{"compound": "wurtzite ZnO", "space_group": "P63mc", "method": "r2SCAN, averaged at 300 K", "mean hole mass [mₑ]": 1.87, "measured": "hole mass = 0.59 m_e (wurtzite, single value)"}